First-principles data

RPBE//rev-vdW-DF2 run on Mo(NH3)Br4* → Mo(HBr)(NH2)Br3* on the Mo/N-terminated β-Mo2N(001) surface (remark: this method puts whole depositions too far uphill) finished: reaction energy (each species adsorbed separately) = 1.22 eV
ωB97M-V//PBE0-D3(BJ) run on gas-phase reaction Ge(NH2)4 → Ge(NH2)3 + NH2 (remark: not checked against measurements) finished: bond dissociation enthalpy at 298 K = 367.3 kJ/mol, Gibbs energy of reaction at 298 K and 1 bar = 314 kJ/mol, Gibbs energy of reaction at 500 K and 1 bar = 278 kJ/mol, Gibbs energy of reaction at 700 K and 1 bar = 242 kJ/mol